Calculations on the transition state of the aqueous hydrolytic cleavage of Ga-O in GaCl2(H2O)-OGa(OH)2(H2O) (Ga2O3 model cluster) (3 further explicit waters, in pure water, hydrolysis; at this point: Ga-O breaks) with ωB97M-V/SMD//B3LYP-D4 yield a WBI of the Ga–O bond to the leaving group of 0.14, a central Ga atomic charge (IAO) of 1.05 e and an intrinsic atomic orbital (IAO) charge of the departing oxygen of -0.86 e.